DFT-PBEsol gives Sc at the Σ5 (210)[001] symmetric tilt grain boundary in bcc Mo (one solute atom per 0.89 nm²) (remark: only its sign in r2SCAN was checked against measurements) a Rice-Wang change in the work of separation per solute atom (negative if embrittling) (solute left where the cleavage finds it) of -0.67 eV.
HISS + one-dimensional multiphonon theory with HSE06 coupling predicts that a pair made of substitutional boron on the gallium site and a nitrogen monovacancy (B$_{\mathrm{Ga}}$–V$_{\mathrm{N}}$) in wurtzite GaN (total magnetization (μB): 0 for q = +3, 1 for q = +2) (remark: one charge is never the lowest (negative U); from an extrapolated curve; other routes probably dominate; such values missed their lab check badly, and real capture can be far faster) has a direct multiphonon capture cross-section at 300 K (electron capture at charge +3) of 9.7e-20 cm².